Simulation summary

formula, space group, functional, result
ordered K₀.₅Na₀.₅CrO₂, "R-3m, #166", r²SCAN+U, energy of formation -2.20 eV/atom
VBO₄, "I4₁/amd, #141", GGA-PBE, net moment 0.00 μB/atom
CaMg₄O₅, "C2/m, #12", HSE, net moment 0.00 μB/atom
AgHgMnI₅, "P2₁, #4", r²SCAN+rVV10, computed band gap 1.55 eV